At the PBEsol level, ZrS2 in P21/c shows a GH of 38.60 GPa, a Hill Young's modulus EH of 97.82 GPa, a VRH Poisson's ratio of 0.267, a polycrystalline longitudinal sound velocity of 5.297 km s⁻¹ and a speed of sound (shear waves, polycrystal) of 2.987 km s⁻¹.

According to PBEsol, orthorhombic GeSi7 in Pmm2, no. 25 has a GH of 60.38 GPa, a Hill Young's modulus EH of 148.3 GPa, a VRH Poisson's ratio of 0.228, a Vickers hardness (empirical model) of 9.118 GPa and a polycrystalline longitudinal sound velocity of 7.896 km s⁻¹.

At the SevenNet-0 (machine-learned potential) level, tetragonal HgPbCs2Br6 in P4/mmm, no. 123 shows a GH of 7.67 GPa, a Hill Young's modulus EH of 20.56 GPa, an elastic stiffness c11 of 39.35 GPa, an elastic stiffness c12 of 10.68 GPa, an elastic stiffness c13 of 13.01 GPa and an elastic stiffness c33 of 40.95 GPa.

At the EAM (force field) level, hcp Au in P63/mmc shows a GH of 24.66 GPa, a Hill Young's modulus EH of 70.49 GPa, an energy relative to fcc of 1.05 meV per atom, a VRH Poisson's ratio of 0.429, a polycrystalline longitudinal sound velocity of 3.210 km s⁻¹ and a speed of sound (shear waves, polycrystal) of 1.131 km s⁻¹. Measurements on Au (Fm-3m) find a longitudinal speed of sound of 3240 m/s (293 K, hard drawn). Measurements on Au (fcc, Fm-3m) find a shear modulus of 28 GPa (polycrystal), a Young's modulus of 78 GPa and a Poisson's ratio of 0.44. Measurements on Au (phase not stated) find a transverse speed of sound of 1.2 km/s (from measured elastic properties).

At the PBEsol level, κ-Co3AlC (same cell size and shape as MgCo3C) shows a GH of 112.0 GPa, a Hill Young's modulus EH of 286.1 GPa, an elastic stiffness c11 of 428.2 GPa, an elastic stiffness c12 of 107.7 GPa, an elastic stiffness c44 of 87.76 GPa and a highest spin magnetic moment among all atomic sites of 0.000 Bohr magnetons.

At the MACE-MPA-0 (machine-learned potential) level, hexagonal PbGe3 in P-6m2, no. 187 shows a GH of 17.31 GPa, a Hill Young's modulus EH of 46.31 GPa, an elastic stiffness c11 of 79.68 GPa, an elastic stiffness c12 of 36.82 GPa, an elastic stiffness c13 of 28.78 GPa and an elastic stiffness c33 of 79.62 GPa.

According to MACE-MPA-0 (machine-learned potential), tetragonal Zr3HfSi4Se4 in I4mm, no. 107 (remark: doubtful: it relaxed to a cell whose proportions differ from the given one's by over 8%) has a GH of 78.42 GPa, a Hill Young's modulus EH of 185.3 GPa, an elastic stiffness c11 of 268.8 GPa, an elastic stiffness c12 of 48.89 GPa, an elastic stiffness c13 of 54.43 GPa and an elastic stiffness c33 of 103.4 GPa.

According to r2SCAN+rVV10, CdS in P3221 (remark: doubtful: the cell is unstable against strain in DFT) has a GH of 40.35 GPa, a Hill Young's modulus EH of 104.8 GPa, an elastic stiffness c11 of 139.0 GPa, an elastic stiffness c12 of 59.05 GPa, an elastic stiffness c13 of 62.52 GPa and an elastic stiffness c33 of 135.9 GPa. Measurements on CdS (P63mc) find a Young's modulus of 45 GPa. Measurements on CdS (hexagonal, P63mc) find a shear modulus of 15 GPa (293 K, polycrystal average from single-crystal data).

At the PET-MAD-S 1.6+D3(BJ) (machine-learned potential) level, Cs2CdF2Cl2 in P4/mmm shows a GH of 6.80 GPa, a Hill Young's modulus EH of 18.68 GPa, an elastic stiffness c11 of 50.25 GPa, an elastic stiffness c12 of 30.43 GPa, an elastic stiffness c13 of 7.60 GPa and an elastic stiffness c33 of 38.84 GPa.

At the optB86b-vdW level, cubic Cu2Ni in Fm-3m, no. 225 shows a GH of 7.64 GPa, a Hill Young's modulus EH of 22.46 GPa, an elastic stiffness c11 of 129.6 GPa, an elastic stiffness c12 of 122.6 GPa, an elastic stiffness c44 of 12.86 GPa and a VRH Poisson's ratio of 0.470.

According to MACE-MPA-0 (machine-learned potential), orthorhombic NiPdPtFe in Pmm2, no. 25 has a GH of 84.76 GPa, a Hill Young's modulus EH of 222.8 GPa, a VRH Poisson's ratio of 0.315, a polycrystalline longitudinal sound velocity of 4.997 km s⁻¹, a speed of sound (shear waves, polycrystal) of 2.599 km s⁻¹ and a θD from elastic constants of 361.3 K.

According to r2SCAN, trigonal Bi3Al2In in P3m1, no. 156 has a GH of 21.47 GPa, a Hill Young's modulus EH of 54.85 GPa, an elastic stiffness c11 of 72.39 GPa, an elastic stiffness c12 of 26.53 GPa, an elastic stiffness c13 of 22.77 GPa and an elastic stiffness c33 of 80.92 GPa.